HSE06 predicts that In2SbSe (space group P4/mmm) has a theoretical band gap Eg of 0.00 eV.
HSE06 gives Al4NP3 (space group Amm2, #38) (+1.5% biaxial strain in the (001) plane, other dimensions held) a theoretical band gap Eg of 0.35 eV.
HSE06 predicts that ZrVSe2Te2 (space group P3m1, #156) has a theoretical band gap Eg of 0.00 eV.
HSE06 gives CsPbBr3 (space group I4/mcm, #140) a theoretical band gap Eg of 2.52 eV.